Simulation summary

Crystal  Space group  Method  Result
Cu₉O₁₀  C2/m  r2SCAN+U+rVV10  density 6.06 g/cm³; energy above competing phases 59 meV/atom; states at Fermi level 0.11 per eV per atom
MoTeO₆  P1̄  DFT-r2SCAN  density 5.50 g/cm³; energy above competing phases 12 meV/atom; cohesive energy 4.61 eV/atom
TiPd₁₂  Im3̄  DFT-r2SCAN  density 10.98 g/cm³; energy above competing phases 98 meV/atom; cohesive energy 4.29 eV/atom; states at Fermi level 1.34 per eV per atom
Ca4PtGe3  Imm2  DFT-r2SCAN  density 4.82 g/cm³; energy above competing phases 26 meV/atom; cohesive energy 4.03 eV/atom; states at Fermi level 0.34 per eV per atom
La₂Pt₄In₃  Cmce  DFT-r2SCAN  density 12.01 g/cm³; energy above competing phases 31 meV/atom; cohesive energy 5.14 eV/atom; states at Fermi level 0.50 per eV per atom
Ag₂SnCl₄  Fmm2  r2SCAN+rVV10  density 4.74 g/cm³; energy above competing phases 44 meV/atom; cohesive energy 3.01 eV/atom
Sc₉Hf₈Co₁₅  Fm3̄m  DFT-r2SCAN  density 8.75 g/cm³; energy above competing phases 55 meV/atom; cohesive energy 5.25 eV/atom; states at Fermi level 0.46 per eV per atom
SrBeGeO₄  Cc  DFT-r2SCAN  density 4.36 g/cm³; energy above competing phases 15 meV/atom; cohesive energy 5.59 eV/atom